Calculated properties

PrAu2Cd in Fm-3m by PBEsol (remark: not the ground state) → magnetic moment per atom 0.58 μ_B/atom
TmAg2In in Fm-3m, No. 225 by r2SCAN+rVV10 → magnetic moment per atom 0.40 μ_B/atom
MnS in P63/mmc, No. 194, -2.4% axial strain along [11-20] at fixed cross-section by PBE → magnetic moment per atom 0.00 μ_B/atom
HfV3O8 in C2/m, No. 12 by LDA+U → magnetic moment per atom 0.25 μ_B/atom
V2Fe7Pb4O17 in P1, No. 1 by r²SCAN → magnetic moment per atom 0.20 μ_B/atom
ScCrO3 in R3c, spins alternating (0001) planes by PBE → magnetic moment per atom 0.00 μ_B/atom
perovskite TiFeO3, biaxially strained by -1% in the (100) plane by PBEsol (remark: not the ground state) → magnetic moment per atom 0.80 μ_B/atom
Mo3Fe3Ge2 in Pmmm, No. 47 by PBE → magnetic moment per atom 0.75 μ_B/atom
MoCo2Al in Fm-3m, No. 225 by PW91 → magnetic moment per atom 0.62 μ_B/atom
Fe2Ni in P-3m1, No. 164, biaxially strained by +1% in the (0001) plane by PBE → magnetic moment per atom 1.95 μ_B/atom
Rb2Mn8O17 in C2/m, No. 12 by r²SCAN → magnetic moment per atom 0.89 μ_B/atom
Co3Fe in R-3m, No. 166 by WC → magnetic moment per atom 1.77 μ_B/atom
TiYAl2O6 in P4/mmm, at 20 GPa by HSE06 → magnetic moment per atom 0.10 μ_B/atom
Ca2TiMnO6 in P4/mmm, No. 123 by PBEsol (remark: not the ground state) → magnetic moment per atom 0.30 μ_B/atom
LiVNBr in P-6m2, No. 187, at the lattice parameters of LiVNCl by LDA → magnetic moment per atom 0.09 μ_B/atom
La2FeAlO6 in P4/mmm, No. 123 by WC (remark: doubtful) → magnetic moment per atom 0.25 μ_B/atom